Computed values

gaseous CH2Cl2, name: dichloromethane by binary-encounter-Bethe (BEB) theory on G0W0 levels//ωB97X-D3(BJ) (remark: not checked against measurements) -> electron energy at the peak of the ionization cross section 70 eV
gaseous AsCl2(SMe), name: dichloro(methanethiolato)arsine by binary-encounter-Bethe (BEB) theory on G0W0 levels//ωB97X-D3(BJ) (remark: not checked against measurements) -> electron energy at the peak of the ionization cross section 65 eV
gaseous Sn(O2CH), name: (formato)tin by binary-encounter-Bethe (BEB) theory on G0W0 levels//ωB97X-D3(BJ) (remark: not checked against measurements) -> electron energy at the peak of the ionization cross section 70 eV
gaseous BH2I, name: iodoborane by binary-encounter-Bethe (BEB) theory on G0W0 levels//ωB97X-D3(BJ) (remark: not checked against measurements) -> electron energy at the peak of the ionization cross section 57 eV
gaseous GeMe2(CF3), name: dimethyl(trifluoromethyl)germanium by binary-encounter-Bethe (BEB) theory on G0W0 levels//ωB97X-D3(BJ) (remark: not checked against measurements) -> electron energy at the peak of the ionization cross section 86 eV
gaseous SnMe2(OH)2, name: dihydroxodimethyltin by binary-encounter-Bethe (BEB) theory on G0W0 levels//ωB97X-D3(BJ) (remark: not checked against measurements) -> electron energy at the peak of the ionization cross section 76 eV